Calculated properties

α-Al2O3(0001) hydroxylated to 15.3 bridging OH/nm², reaction O-H* + O-B(OH)2* → (O)2B(OH)* + H2O (condensation; following O-H* + BCl3 → O-BCl2* + HCl and then O-BCl2* + H2O → O-BCl(OH)* + HCl and then O-BCl(OH)* + H2O → O-B(OH)2* + HCl; the grafted B is bonded to one O of the surface), A_cell = 1.37 nm²; r2SCAN+rVV10 (remark: charges from the smooth valence density); Bader charge of the reacting B atom at the transition state: 2.39 e